Computed values

| compound | space group | system | method | remark | result |
|---|---|---|---|---|---|
| free pair of neutral bromine and lanthanum atoms | - | lowest electronic state found, spin-unrestricted | scalar-relativistic ωB97M-V | unlike r2SCAN's | excess of α over β electrons at an interatomic distance of 2 Å 0.00; excess of α over β electrons at an interatomic distance of 2.2 Å 0.00; excess of α over β electrons at an interatomic distance of 2.4 Å 0.00 |
| Si<sub>0.5</sub>Ge<sub>0.5</sub>(100) 2×1 with a single F bonded to each dimer atom | - | etch step (*Ge)SiF3 + H(g) → *Ge• + SiHF3(g) (H• breaking the last Si-Ge back bond, from the Si side; once the site has reacted with 2 F2), at a site where one Si atom starts bonded to F at 1.56, F at 1.59, F at 1.59, Ge at 2.36 Å, 1.22 nm² cell | rev-vdW-DF2//r²SCAN+rVV10 | r2SCAN+rVV10 missed its lab check on barriers; its electronic state is in doubt; no saddle was found; one random arrangement of the alloy; semilocal DFT tends to lower or remove radicals' barriers; the barrier from the intact adsorbed state is unknown | overall barrier height with desorption, max(E<sub>j</sub> − E<sub>i</sub>) for state j after state i 0.46 eV |
| InGaZnO<sub>4</sub> | P2/m, No. 10 | v<sub>O</sub>-Si<sub>Ga</sub>, with its cations ordered, on the O site with 2 Ga + 2 Zn neighbours at a mean 1.99 Å, net spin 1 μB at charge +2 and 0 μB at charge +1, in a metastable form at charge +2 | DD-r²SCAN | one charge is never the lowest (negative U); the pair isn't bound at some charges; such barriers missed their lab check, and real ones can be far lower | activation barrier for capture of an electron at charge +2, Marcus model 0.03 eV; classical hole trapping barrier from configuration-coordinate potential energy curves, defect charge +1 before capture 0.21 eV; Marcus barrier for hole capture in charge state +1 0.20 eV |
| methylated amorphous SiO<sub>2</sub> as a model for SiOCH, with 2.8 Si–CH<sub>3</sub> nm⁻² and 1.4 OH nm⁻² | - | H2O adsorbed on a full inhibitor layer of (dimethylamino)trimethylsilane (bound by SiMe3(NMe2) + H* → SiC3H9* + C2H7N; 0.7 per nm²), 1.45 nm² cell, gas at 10 Pa | transition-state theory on rev-vdW-DF2//r²SCAN+rVV10 | r2SCAN+rVV10 missed its lab check on layers' densities and losses; one patch of a glass that a learned potential made; the slab may have a lower form | log10(equilibrium coverage) of the molecularly adsorbed species at 250 °C, as a fraction of sites and with reactions neglected -8.0 |
| the reaction Mo(NH)Cl* → MoNCl* + H* on Mo/N-terminated β-Mo2N(001) | - | - | r²SCAN+rVV10//rev-vdW-DF2 | the same calculation in rev-vdW-DF2 missed its lab check | barrier height from the adsorbed reactant to the transition state 1.11 eV |
| Ru(0001)-p(2×2)-O (θ = 1/4, hcp sites) | - | Cl atom (in Cl3MoO; bonded to Mo, and to Ru of the surface; one of 2 alike) of reacted MoOCl4 (split into Cl3MoO (on O and Ru) and Cl (on Ru)), coverage 0.99 per nm² | r²SCAN ΔSCF on r²SCAN+rVV10 geometries | not checked against measurements; other products may be lower | ΔBE(Cl 2p3/2) vs. Cl bonded to Mo in MoOCl<sub>4</sub>(g) (adsorbate-free surface work function Φ added) -2.32 eV; Cl 2p3/2 CLS in the initial-state approximation, relative to Cl bonded to Mo in gas-phase MoOCl<sub>4</sub>, after addition of the adsorbate-free slab's work function -0.10 eV; final-state contribution to the Cl 2p3/2 core-level shift relative to Cl bonded to Mo in gas-phase MoOCl<sub>4</sub>, with the work function of the adsorbate-free surface added -2.22 eV |
| WN | Pm-3m, No. 221 | dissolved Ru, rich limits set by the pure elements or spontaneous vacancies, ignoring other compounds | optB86b-vdW on r²SCAN geometries | not checked against measurements; this route is in doubt | equilibrium E<sub>a</sub> for interstitial diffusion from the ground-state site, W-rich 5.11 eV; equilibrium E<sub>a</sub> for interstitial diffusion from the ground-state site, N-rich 6.19 eV |
| the reaction chain-C6* → CCCCC* + C* on Mo(110) | - | chain-C6: a chain of bare carbon atoms | RPBE//rev-vdW-DF2 | - | barrier height from the adsorbed reactant to the transition state 1.50 eV |
| gas-phase reaction HfCl3(O2CH) → HfCl3 + O2CH | - | - | ωB97M(2)//PBE0-D3(BJ) | not checked against measurements | DH_298 (bond dissociation enthalpy) 543.3 kJ/mol |
| cubic InP | F-43m, No. 216 | O<sub>P</sub>, neutral, 1 unpaired electron | r2SCAN | - | distance between O and its 4 nearest In neighbours 2.31 Å; force constant k of the O–In stretch (4 nearest In atoms) 2.4 eV/Å² |
| Si<sub>3</sub>N<sub>4</sub>/GaN system (polar GaN orientations) | - | N atom (bonded to 3 Si at 1.72 to 1.76 Å; 1.5 Å into the amorphous Si3N4 from the interface at the N face (000-1) of GaN) in a stack | HSE06 | one small model of the interface | q<sub>IAO</sub>(N) in the ground state -1.09 e |
| fragmentation pathway [RuF₂Cl]⁺ → RuFCl + [F]⁺ (gas phase) | - | - | ωB97M-V//ωB97X-D3(BJ) | not checked against measurements; a ground state's spin is unsure | dissociation energy at 0 K 10.33 eV |